γ-InSe (R3m) with P on 2% of the Se sites (3.4×10²⁰ cm⁻³) (bulk layered crystal, periodic array of neutral dopants, site beside 3 In (in its layer's lower half, along z), at the undoped r2SCAN+rVV10 lattice, site symmetry 3m, no spin-orbit coupling) was studied in r²SCAN on r²SCAN+rVV10 geometries (remark: not checked against measurements; another form is close in energy, and other methods may prefer it), where its distance of the Fermi level below the top of the valence band when as many holes are added to the undoped host's rigid bands equals 0.239 eV and its DOS at the Fermi level in the rigid-band approximation (undoped host, same hole density) equals 2.4e+21 per eV per cm³.

Within TASK on r²SCAN geometries, heavily calcium-doped GaAs (F-43m, 1.4×10²¹ dopant atoms/cm³ on 6.25% of the gallium sites) (neutral dopants on a regular lattice, r2SCAN cell of the dopant-free crystal, SOC off) (remark: not checked against measurements) is found to have an E_VBM − E_F of the pure host at equal hole concentration with a homogeneous compensating background charge of 0.362 eV.

Within TASK on r²SCAN geometries, AlAs (F-43m) with Cd on 3.12% of the Al sites (6.8×10²⁰ cm⁻³) (periodic array of neutral dopants, at the undoped r2SCAN lattice, no spin-orbit coupling) (remark: not checked against measurements) is found to have a distance of the Fermi level below the top of the valence band when as many holes are added to the undoped host's rigid bands of 0.145 eV and a DOS at the Fermi level in the rigid-band approximation (undoped host, same hole density) of 6.9e+21 per eV per cm³.

Mo-site-doped 2H-MoTe2 (P63/mmc) with an atomic ratio Nb/(Mo + Nb) of 2% (2.6×10²⁰ cm⁻³) (neutral dopants periodically arranged in the layered bulk, cell fixed to the undoped r2SCAN+rVV10 one, spin-orbit interaction omitted) was studied in TASK on r²SCAN+rVV10 geometries (remark: not checked against measurements; the sampled k-points may miss some valleys), where its distance of E_F below the VB edge equals 0.077 eV and its energy difference between the conduction band edge and the Fermi level (E_c − E_F) equals 1.142 eV.